Simulation summary

Compound & Space group & Case & Theory & Maximum atomic displacement in the host lattice [Å] \\
\hline
monoclinic BaSrTi$_2$O$_6$ (barium strontium titanium oxide) & Pm & neutral oxygen interstitial, 30-atom supercell & GGA-PBEsol & 0.955 \\